Simulation summary

CuAu-I ordered InGaAs$_{2}$ (P$\bar{4}$m2), Pd substitutional on Ga ($\mathrm{Pd_{Ga}}$), an ordered alloy, in its lowest form at each charge by HSE06 (remark: the spin is unsure; a charge isn't stable at this strain; not checked against measurements) => thermodynamic transition level ε(+1/0) relative to the valence band maximum under -2% biaxial strain in the (001) plane -0.005 eV, thermodynamic transition level ε(+1/0) relative to the valence band maximum under +2% biaxial strain in the (001) plane -0.005 eV, (+1/0) charge transition level above the VBM at -1% strain under uniaxial stress along [100] of the tetragonal cell, most favorable defect orientation -0.004 eV
sinoite (Si$_{2}$N$_{2}$O), defect pair of a B substitutional on Si and an O-site vacancy ($\mathrm{B_{Si}}$–$\mathrm{V_{O}}$), in its lowest form at each charge by HSE06 (remark: the supercell may bias an open shell's anisotropy; it may have changed its form; not checked against measurements) => thermodynamic transition level ε(0/-1) relative to the valence band maximum under -2% biaxial strain in the (001) plane 3.864 eV
4H-SiC (P63mc), vanadium (V, which isn't a vacancy) on Si's site next to interstitial C, in its lowest form at each charge by HSE06 (remark: the spin is unsure; a charge isn't stable at this strain; not checked against measurements) => thermodynamic transition level ε(+1/0) relative to the valence band maximum under -2% biaxial strain in the (001) plane 1.630 eV